Computed values

DFT (PBEsol) run on K2AgAuH6 [I4/mmm] (remark: doubtful) finished: effective mass of electrons = 0.22 m0
SOGGA11-X run on ordered MgTe0.5Se0.5 [P4/mmm, No. 123], 1/1 SL finished: calculated band-gap energy = 2.97 eV
DFT (PBEsol) run on YGaAl3N5 [Imm2] finished: static k value = 10.7
DFT (r2SCAN) run on CdMg2S2Se [Cmc21, No. 36] finished: effective mass of electrons = 0.24 m0